Calculated properties

| Crystal | Case | Functional | Remark | ⁶⁷Zn quadrupole coupling constant (C_Q) [MHz] |
|---|---|---|---|---|
| a-InGaZnO4 (low density, 5.24 g/cc) | Zn atom (bonded to 4 O; 3.75 Å from the defect) at an O vacancy (charge 0; the missing O was bonded to 1 Ga and 2 Zn; nearest metals Ga at 1.6 Å, Zn at 1.7 Å, Zn at 2.1 Å, Zn at 2.9 Å and Ga at 3.0 Å) | HSE06 on r2SCAN geometries | such values missed their lab check; a learned potential made the glass; includes a lasting rearrangement of the glass; the sign means little, as η is near 1 | -14.4 |